{"compound": "C6H4B2N2SeCl6", "space_group": "C2/c", "method": "r²SCAN+rVV10", "shear modulus [GPa]": 7, "Young's modulus [GPa]": 17}
{"compound": "GaAl3P4", "space_group": "P-43m", "method": "r2SCAN", "net moment [μB per atom]": 0.00}